compound, space group, system, method, remark, electron affinity χ [eV]
cubic TiNaCs₂F₆, "Fm3̄m, #225", "(110)-oriented surface, 6.2 Å thick film", HISS, doubtful: this k-mesh is coarse for a metal, 1.42